{"compound": "LiIn3As2Te2", "space_group": "P-4m2", "method": "r2SCAN", "mean electron mass [electron masses]": 0.08}
{"compound": "Be3CdZn3S7", "space_group": "R3m", "method": "PBEsol", "mean electron mass [electron masses]": 0.31}
{"compound": "MgCd4SSe4", "space_group": "R3m", "method": "r2SCAN+rVV10+SOC", "mean electron mass [electron masses]": 0.13}
{"compound": "KNaLi2Be4Sb4", "space_group": "C2/m", "method": "r2SCAN", "mean electron mass [electron masses]": 0.40}
{"compound": "Sr2Ag2AsPO8", "space_group": "Amm2", "method": "AM05", "mean electron mass [electron masses]": 0.39}
{"compound": "In2H2O2SeS", "space_group": "Pm", "method": "PBEsol", "mean electron mass [electron masses]": 0.19}
{"compound": "CdHgZnSe3", "space_group": "Cc", "method": "r2SCAN", "mean electron mass [electron masses]": 0.06}
{"compound": "RbNaSe", "space_group": "P4/nmm", "method": "LDA", "mean electron mass [electron masses]": 0.22}
{"compound": "LuSi2NbO8", "space_group": "I-4", "method": "r2SCAN", "remark": "doubtful", "mean electron mass [electron masses]": 5.83}
{"compound": "SrBe2PAs", "space_group": "I4mm", "method": "PBEsol", "mean electron mass [electron masses]": 0.60}
{"compound": "SrAl4S7", "space_group": "C2/c", "method": "optPBE-vdW", "mean electron mass [electron masses]": 0.32}
{"compound": "CdInPSe", "space_group": "R3m", "method": "WC", "mean electron mass [electron masses]": 0.03}
{"compound": "Cs2Ag2SeTe", "space_group": "P4mm", "method": "PBEsol", "mean electron mass [electron masses]": 0.16}
{"compound": "CuAlBr4 (copper(I) tetrabromoaluminate)", "space_group": "I-4", "method": "r2SCAN", "mean electron mass [electron masses]": 0.36}
{"compound": "TeAsI", "space_group": "P3m1", "method": "r2SCAN+D3(BJ)", "remark": "doubtful", "mean electron mass [electron masses]": 0.89}
{"compound": "LaIn2O4I", "space_group": "P4/mmm", "method": "mBEEF", "mean electron mass [electron masses]": 0.17}